Simulation summary

freestanding 10-cation-layer (010) slab cleaved from bulk C2/m β-Ga$_2$O$_3$, indexed on a 12.2 × 3.0 × 5.8 Å cell, with 10 H2O taken up on each face per 69 Å² cell; r²SCAN+rVV10 (remark: not checked against measurements); surface stress along the cell's 5.81 Å edge (positive if tensile) -0.32 N/m; surface stress perpendicular to the cell's 5.81 Å edge (positive if tensile) -1.23 N/m; magnitude of the shear surface stress along the cell's 5.81 Å edge 0.12 N/m
(100) slab in vacuum with 6 cation layers cleaved from bulk θ-Al$_2$O$_3$ (space group C2/m), indexed on a 11.8 × 2.9 × 5.6 Å cell, 2×1 cell, with 3 HF taken up on each face per 33 Å² cell; r²SCAN+rVV10 (remark: not checked against measurements); surface stress along the cell's 5.81 Å edge (positive if tensile) -1.37 N/m; surface stress perpendicular to the cell's 5.81 Å edge (positive if tensile) 0.58 N/m; magnitude of the shear surface stress along the cell's 5.81 Å edge 0.00 N/m